Calculated properties

We ran r2SCAN+rVV10 on the reaction CH3* → CH3(g) (desorption of a radical) at a surface As adatom on otherwise clean GaAs(111)B-2×2 (an adjacent As free of adsorbates, cell area 1.66 nm²) and found that its length of the As-C bond before it breaks is 1.99 Å.